r2SCAN molecular dynamics run on bare Si(100), with buckled dimers (p(2×2)), one impact of a neutral 12 eV He atom, incident along the normal, aimed at a point 0.1 Å from the middle of the widest gap between the top atoms, on a line that passes 2.00 Å from Si 1.4 Å below the top and 0.10 Å from Si 2.7 Å below the top, slab at 0 K, depths below the host's highest atom, negative above it (remark: one trajectory, not a mean) finished: projectile kinetic energy Ek at time 19.4 fs = 5.79 eV, projectile kinetic energy Ek at time 23 fs = 7.30 eV, projectile kinetic energy Ek at time 26.4 fs = 7.64 eV, projectile kinetic energy Ek at time 29.8 fs = 7.73 eV, projectile kinetic energy Ek at time 33.2 fs = 7.79 eV, projectile kinetic energy Ek at time 36.5 fs = 7.84 eV
r2SCAN molecular dynamics run on pristine W(100), one impact of a neutral 15 eV He atom, incidence along the surface normal, impact parameter 1.87 Å with respect to first-layer W and 0.60 Å with respect to W at 1.5 Å depth, surface temperature 0 K, depth counted downward from the top host atom (remark: one trajectory, not a mean) finished: projectile kinetic energy Ek at time 15.4 fs = 3.47 eV, projectile kinetic energy Ek at time 18 fs = 7.81 eV, projectile kinetic energy Ek at time 24.5 fs = 7.61 eV, projectile kinetic energy Ek at time 30.6 fs = 11.26 eV, projectile kinetic energy Ek at time 38.5 fs = 13.63 eV, projectile kinetic energy Ek at time 43.5 fs = 13.85 eV
r2SCAN molecular dynamics run on pristine Pt(111), one impact of a neutral 6.8 eV Xe atom, incident axis tilted 45° from the surface normal, two top-layer Pt atoms 1.71 and 0.47 Å off axis, slab T = 0 K, depth from the top host atom (+ below, − above) (remark: one trajectory, not a mean) finished: projectile kinetic energy Ek at time 1.3 fs = 6.86 eV, projectile kinetic energy Ek at time 24 fs = 6.89 eV, projectile kinetic energy Ek at time 44.4 fs = 6.90 eV, projectile kinetic energy Ek at time 64.9 fs = 6.81 eV, projectile kinetic energy Ek at time 85.6 fs = 6.40 eV, projectile kinetic energy Ek at time 107.8 fs = 4.73 eV